First-principles data

Nb3CuAu2Zn6 [Cmmm], -3.6% uniaxial strain along [010]
functional: vdW-DF2
volume: 17.2 Å^3/atom

KGaH [R-3m]
functional: PBEsol
remark: without LO-TO splitting
highest phonon wavenumber at q = 0 (without LO–TO splitting): 1264 cm^-1

zinc-blende ZnSe [F-43m], +3% uniaxial strain along [001], other dimensions held
functional: GW (G0W0 from HSE06)
theoretical energy gap: 2.74 eV
experiment: ZnSe (F-43m): band gap = 2.7 eV (p-type)

HfAuCuIn [F-43m]
functional: TPSS
DOS near EF (about ±0.2 eV): 0.334 states/eV per atom
average Fermi velocity: 7.150 10⁵ m/s

Ba2SrO3 [Cmcm], pressurized to 4.5 GPa
functional: r²SCAN
static relative permittivity: 16.5

Ti4NbV3Si4 [I-42m]
functional: PBEsol
lowest ω_opt(Γ) (< 0 if imaginary): 122.0 cm^-1

D03 Cu3Al, -1.5% strain applied along the [111] axis
functional: r²SCAN
DOS near EF (about ±0.2 eV): 0.254 states/eV per atom
average Fermi velocity: 12.21 10⁵ m/s
strain energy: 2.576 meV per atom
applied uniaxial stress (σ > 0 for tension): -4.737 GPa

Zr2TeSe3Cl4 [Cm]
functional: rVV10
formation energy per atom: -1.38 eV per atom